First-principles data

[DFT (r2SCAN)] Li2MgIn (Fm-3m): a = 6.677 Å